Calculated properties

a-InGaZnO (In:Ga:Zn = 10:1:1), H atom (neighbours In at 1.98 Å (which has 5 O), In at 2.00 Å (3 O); nearest O at 2.58 and 2.60 Å) at an O vacancy holding one H (charge 0; as H on metal; the missing O was bonded to 4 In; nearest metals In at 1.9 Å, In at 2.0 Å, In at 2.5 Å, In at 2.9 Å and In at 4.1 Å)
functional: HSE06 on r2SCAN geometries
remark: a learned potential made the glass; it may ionize in a larger cell; this form is never the stable one in HSE06
Ns↑ − Ns↓ in the atom's PAW sphere: 0.072 electrons

ruthenium monosilicide (RuSi) [Pm3̄m], in uniaxial strain normal to (110), lateral lattice held
functional: r2SCAN
remark: past the first instability in r2SCAN
bond distance r_Ru–Si (bond with the largest elongation, ε_tensile = 27%): 2.994 Å

zinc-blende GaAs [F-43m], C on As's site next to Ga on As's site, charge 0, spin 1/2, about Cs symmetry, nucleus: Ga with 4 As at 2.45 to 2.46 Å, 6.17 Å from the atom with the most spin, mean of 2 alike
functional: HSE06
remark: probably depends on the cell's size
Voronoi atomic spin population ρ: 0.017 electrons
Ns↑ − Ns↓ in the atom's PAW sphere: 0.001 electrons
p-orbital spin population in the atom's PAW sphere: 0.013 electrons
atomic d spin population ρd (PAW sphere): 0.003 electrons

a-InGaZnO₄ with OH coverage of 6.9 nm⁻², surface Ga atom (bonded to 4 O; 4.7 Å below the adsorbate-free surface's top heavy atom) beside the adsorbed product of the step O-Sn(OMe)3* + H2O → O-Sn(OH)(OMe)2* + MeOH (earlier: Sn(OMe)4 monomer binds at O-H and loses OMe as MeOH), coverage 0.86 per nm²
functional: r2SCAN ΔSCF on r2SCAN+rVV10 geometries
remark: its lab check passed, but had no case like this; one small patch, and a learned potential made the glass; the surface is metastable, as it has a lower form; the product may have lower forms
ΔEB(Ga 2p3/2) relative to the substrate line: -0.05 eV
initial-state Ga 2p3/2 chemical shift referenced to the substrate signal: -0.15 eV
final-state term of ΔEB(Ga 2p3/2) relative to the substrate peak: 0.10 eV

an extra W atom in organosilicate glass (SiCOH) with two methyl groups to three Si, Fermi level at mid-gap
functional: r2SCAN+rVV10 on r2SCAN geometries
remark: not checked against measurements; the glass is a bond-switching model; a higher charge may be more stable; no lower charge was tried
energetically favored charge state: 0.00 e

alpha-alumina, (Va(O) + Ge(Al)) complex, net spin 0 μB at charge -1 and 1 μB at charge -2
functional: HISS
mass-weighted displacement ΔQ between charge states -1 and -2: 7.16 amu^½ Å
maximum ionic displacement between the -1 and -2 charge states: 0.76 Å

In₂O₃ with an amorphous structure, O atom (bonded to 3 In; 3.05 Å from the defect) at an O vacancy holding one H (charge +1; as H on metal; the missing O was bonded to 4 In; nearest metals In at 2.0 Å, In at 2.1 Å, In at 2.2 Å, In at 2.9 Å and In at 3.5 Å)
functional: LAK on r2SCAN geometries
remark: such values missed their lab check; a learned potential made the glass
¹⁷O quadrupolar coupling constant C_Q: 4.78 MHz

hydroxylated monoclinic HfO₂(1̄11) with 2.3 terminal and 2.3 bridging OH/nm², reaction O-H* + SiMe3Cl → O-SiMe3* + HCl (first ligand exchange), 1.31 nm² cell
functional: RPBE//r2SCAN+rVV10
remark: r2SCAN+rVV10 missed its lab check on barriers; a lower path may exist; the saddle may be that of another motion
forward barrier, highest climb from a minimum to a saddle point: 0.98 eV

non-crystalline In-Zn oxide of metal composition In:Zn = 1:3, O atom (bonded to 1 In and 2 Zn at 1.93 to 2.03 Å), defect-free, quenched sample 5
functional: HSE06 on r2SCAN geometries
remark: such values missed their lab check; a learned potential made the glass; the sign means little, as η is near 1
¹⁷O quadrupolar coupling constant C_Q: -5.11 MHz

interstitial O near the interface of Al2O3 on Ga-terminated GaAs(001), 0.5 Å into the GaAs from interface 2, the lower cation-terminated (001) face of GaAs against Al2O3, bonded to 1 As + 1 Ga at charge 0, bonded to 1 Al + 2 Ga at charge -2
functional: TASK
remark: one site in one model; its depth differs with its charge; the same calculation in HSE06 missed its lab check
(0/-2) charge transition level above the VBM of GaAs: 1.02 eV

wurtzite aluminum nitride [P6₃mc], (Va(N) + Ga(Al)) complex, net spin 1 μB at charge +2 and 0 μB at charge +1
functional: HSE06
remark: such barriers missed their lab check, and real ones can be far lower
classical barrier for hole capture at charge state +1 (configuration-coordinate diagram): 0.01 eV
Marcus barrier for valence-band hole capture by the +1 charge state: 0.02 eV

Pb-substituted perovskite SrTiO₃ (2 Pb on Sr sites per 8 formula units), one quasi-random cell, stress-free, space group Pm, pseudocubic axes a ≤ b ≤ c
functional: PBEsol
remark: the same calculation in PBEsol on the r2SCAN+rVV10 structure missed its lab check; its symmetry isn't settled
ion-clamped dielectric constant in the a direction: 6.58
electronic dielectric constant ε∞ along b: 6.37
optical permittivity ε∞ along c: 6.33

the gas-phase protolysis SiCl(CH3)3 + CH3C(O)OH → SiCl(CH3)2(OC(CH3)(O)) + CH4
functional: transition-state theory with Eckart tunneling on CCSD(T)//ωB97X-D3(BJ)
remark: the same calculation in ωB97M-V missed its lab check on rates
log₁₀[k∞(100 °C)/(cm³ molec⁻¹ s⁻¹)]: -36.9
log₁₀[k∞(200 °C)/(cm³ molec⁻¹ s⁻¹)]: -32.5
log₁₀[k∞(300 °C)/(cm³ molec⁻¹ s⁻¹)]: -29.5
log₁₀[k∞(400 °C)/(cm³ molec⁻¹ s⁻¹)]: -27.4

Al_Se defect in a free-standing InSe monolayer
functional: rev-vdW-DF2
remark: not checked against measurements
neutral-defect formation energy vs. fcc Al and solid Se: 2.93 eV

BP (F-43m) with Be replacing 1.56% of the B atoms (6.7×10²⁰ cm⁻³), periodic array of neutral dopants, at the undoped r2SCAN lattice, no spin-orbit coupling
functional: r2SCAN
remark: not checked against measurements
band velocity at EF normalised to the undoped value after correction for band folding by the dopant array: 0.96
Bloch character of the unfolded band at the Fermi energy: 90 %
Be band character at EF: 2.6 %
site-projected band weight at the Fermi surface (replaced atom, before doping): 0.7 %

GaN(101̄0), clean surface, band of the antisymmetric C-H stretch of CH3 bonded to N (the 2nd highest in wavenumber of 3 such; 12 modes per cell) at the reacting site after the step Hf(NMe2)4 → Hf(NMe2)3* + NMe2*, 1.0 nm² cell
functional: PBEsol
remark: not checked against measurements; the product may have lower forms; rough, from few k-points
in-plane IR intensity per cell (x + y): 320 km/mol

non-crystalline In-Ga oxide of metal composition In:Ga = 1:1, Ga atom (neighbours O at 1.86, 1.90, 1.99 and 2.11 Å; nearest metal Ga at 2.92 Å; 1.92 Å from the defect) with the most spin in its sphere at an O vacancy with one H 3.1 Å away (charge 0; as H on metal; the missing O was bonded to 1 In and 2 Ga; the metals nearest to the vacant site are Ga at 1.9 Å, Ga at 2.2 Å, In at 2.2 Å, Ga at 2.6 Å and Ga at 3.5 Å)
functional: HSE06 on r2SCAN geometries
remark: a learned potential made the glass; it may ionize in a larger cell; this form is never the stable one in HSE06
Ns↑ − Ns↓ in the atom's PAW sphere: 0.100 electrons
p-orbital spin population in the atom's PAW sphere: 0.088 electrons
spin-up minus spin-down d occupation in the atom's PAW sphere: 0.006 electrons

Ge,Sn-codoped polar orthorhombic ZrO₂ (Pca2₁) with 6.25% Ge and 6.25% Sn on the cation sites, stress-free, one quasi-random Zr28Ge2Sn2O64 cell, uniform polarization reversal through the tetragonal structure
functional: PBEsol
remark: not checked against measurements
energy barrier for polarization reversal: 18.2 meV per formula unit
energy of the switched state referenced to the as-built state, dopants staying on the same sites: 6.5 meV per formula unit
Ps along c (ΔP/2): 41.5 μC/cm²

α-cristobalite SiO₂(101) with 4.9 single Si-OH groups per nm², reaction O-W(NtBu)2(NMe2)* + OH → O-W(NtBu)2(OH)* + NMe2 (ligand's substitution by a radical; following O-H* + W(NtBu)2(NMe2)2 → O-W(NtBu)2(NMe2)* + HNMe2; the grafted W is bonded to one O of the surface), 1.63 nm² cell
functional: ωB97M-V//r2SCAN+rVV10
remark: not checked against measurements; depends on whether the radical takes a hydrogen bond; the surface has already gained unpaired spins
activation energy from the adsorbed state: 0.45 eV
overall reaction barrier, maximum energy rise from any state to a subsequent state, including product desorption: 0.83 eV

2×1-reconstructed Si(100) slab with both atoms of every dimer singly F-terminated, Al atom (bonded to 3 C, and to F of the surface) of intact adsorbed AlEt3, coverage 0.85 per nm²
functional: r2SCAN ΔSCF on r2SCAN+rVV10 geometries
remark: not checked against measurements; at best metastable, as a reacted form is lower
ΔBE(Al 2p3/2) relative to Al bound to 3 C in TEAl vapor: -1.13 eV
initial-state part of the Al 2p3/2 shift (relative to Al bonded to 3 C in gaseous AlEt3): 0.08 eV
final-state (screening) part of the Al 2p3/2 shift (relative to Al bonded to 3 C in gaseous AlEt3): -1.21 eV

a-InGaZnO (In:Ga:Zn = 1:4:1), O atom (bonded to 2 In and 1 Ga; 2.29 Å from the defect) at interstitial H (charge -1; as a hydroxyl; nearest metals Ga at 2.5 Å, Ga at 2.7 Å, In at 2.7 Å, In at 2.7 Å and Zn at 2.8 Å)
functional: HSE06 on r2SCAN geometries
remark: such values missed their lab check; a learned potential made the glass; metals trap two of the electrons, and in HSE06 such forms are almost never as stable as charge +1; includes a lasting rearrangement of the glass
¹⁷O quadrupolar coupling constant C_Q: 5.86 MHz

SnF₄(001) slab, reaction SnBr3* + F* + SiBr4(g) → SnBr4* + SiFBr3(g) at a top Sn atom (originally bonded to 6 F), 1.65 nm² cell
functional: rev-vdW-DF2//r2SCAN+rVV10
remark: not checked against measurements; a state may be metastable
ΔE_uptake of the ligand: -0.78 eV

SiO2 on the polar faces of Al0.25Ga0.75N, N atom (bonded to 2 Al at 1.80 Å and 1 Ga at 1.85 Å; 0.0 Å from the defect's centre; 1.1 Å into the Al0.25Ga0.75N from the interface at the N face (000-1) of Al0.25Ga0.75N) at an N dangling bond (backed by two Al and one Ga) (charge -1; 1.1 Å into the Al0.25Ga0.75N from the interface at the N face (000-1) of Al0.25Ga0.75N) in a stack
functional: r2SCAN ΔSCF on HSE06 geometries
remark: atoms' shifts narrowly missed their lab check; one small model of the interface
ΔEB(N 1s) with respect to the mean EB inside the Al₀.₂₅Ga₀.₇₅N without the defect: -2.00 eV

C-type yttrium oxide, Al(Y) center, on the Y site with 6 O neighbours at a mean 2.28 Å, net spin 1 μB at charge +1 and 0 μB at charge 0
functional: r2SCAN
remark: the host also self-traps holes; such energies were too low in their lab check
vertical photoionisation energy for hole release from charge state +1: 1.22 eV